First-principles data

crystal  system  method  remark  peak electron-impact total ionization cross section (TICS) [Å²]
gaseous PClBr2  name: dibromochlorophosphine  binary-encounter-Bethe (BEB) theory on Hartree-Fock orbitals with an ωB97M-V threshold  this method missed its lab check  13.7